DFT results

Calculations on the (110) surface of MgCu in P4mm (8.8 Å film) with MACE-MPA-0 (machine-learned potential) yield a surface energy of 0.87 J/m2. With SevenNet-l3i5 (machine-learned potential), we obtain for a (11-20)-oriented Cd<sub>3</sub>MgSSe<sub>3</sub> surface in R3m, #160 (6.4 Å film) a surface energy of 0.37 J/m2. With PBE, we obtain for a (010)-oriented marcasite-type RuTe<sub>2</sub> surface in Pnnm, #58 (16.0 Å film) (remark: doubtful: it includes the strain energy of another functional's geometry) a surface energy of 0.94 J/m2. Calculations on the (11-20) surface of MgZnO2 in R3m (4.9 Å film) with LDA (remark: doubtful: it includes the strain energy of another functional's geometry) yield a surface energy of 1.39 J/m2. Calculations on a (010)-oriented GeO<sub>4</sub>Si surface in Cmmm, #65 (12.4 Å film) with rigid-ion Morse (force field) yield a surface energy of 1.85 J/m2. With PBE, we obtain for the (110) surface of Nb2Cr2CN in P4mm (4.3 Å film) (remark: doubtful: it includes the strain energy of another functional's geometry) a surface energy of 1.94 J/m2. Calculations on a (11-20)-oriented Br<sub>2</sub>CsK surface in R-3m, #166 (9.9 Å film) with PW91 (remark: doubtful: it includes the strain energy of another functional's geometry) yield a surface energy of 0.17 J/m2. With PBE, we obtain for a (101)-oriented CaCo<sub>2</sub>Ge<sub>2</sub> surface in I4/mmm, #139 (3.7 Å film) a surface energy of 1.38 J/m2.